Crystal & Case & Theory & Remark & Result \\
\hline
cyclo[C(CHC)CCCHCHCH] adsorbed on Ru(0001) & - & rev-vdW-DF2 & - & net Bader charge on the adsorbate -1.01 e; work function change on adsorption (one adsorbate per 1.02 nm²) -0.67 eV; highest harmonic wavenumber of the adsorbate 3087 cm-1 \\
BF$_2$ on the (321) surface of molybdenum precovered with 23.4 boron atoms per nm² & 1.11 nm² surface supercell & rev-vdW-DF2 & the layer has a lower arrangement that the search missed & net Bader charge on the adsorbate -0.01 e; work function change on adsorption 0.30 eV; highest harmonic wavenumber of the adsorbate 1299 cm-1 \\
SiMe4 adsorbed on α-quartz SiO2(0001) with 9.7 geminal silanols per nm² & molecularly adsorbed at 0.70 per nm² & r²SCAN+rVV10 & - & net Bader charge on the adsorbate 0.01 e; vacuum level shift on adsorption -0.08 eV \\